First-principles data

Q: What does ωB97M-V//ωB97X-D3(BJ) give for the gas-phase dissociation WOCl4(NCMe)⁻ (in loosely held pieces) → WCl4(NCMe)⁻ + O (NCMe: acetonitrile) (remark: not checked against measurements)?
A: The 0 K dissociation energy is 7.20 eV.

Task: estimate the r2SCAN with semicore states result for a Zn atom (bonded to 4 O at 1.89 to 2.03 Å) in In-Ga-Zn oxide (amorphous, 1:1:4 metal atomic ratio) (sample 4, generated by quenching, no defect introduced) (remark: such values missed their lab check; a learned potential made the glass; the sign means little, as η is near 1).
Answer: ⁶⁷Zn quadrupolar coupling constant C_Q -22.4 MHz